Calculated properties

* Ba2SrNa (Cmmm): r²SCAN electron-phonon coupling constant λ 0.321, electrons' mean free path at 300 K 7.320 nm
* BaAgI5Br (P1, no. 1): HSE12s volume 48 Å³ per atom
* K2Mg2PSb (P4mm, no. 99): PBEsol shear modulus (Hill average) 18.05 GPa, Young's modulus (Hill average) 44.30 GPa, elastic constant C11 65.06 GPa, elastic constant C12 7.93 GPa, elastic constant C13 15.14 GPa
* cubic perovskite BaZrO3, shear strain of +1.5% between the [110] and [001] directions: r²SCAN+D3(BJ)-ATM lowest optical phonon at the zone centre (negative if imaginary) 101.0 cm⁻¹, mean electronic relative permittivity 4.485, long-wavelength refractive index (mean over directions) 2.118 [experiment: unstrained BaZrO3 (Pm-3m): electronic permittivity 4]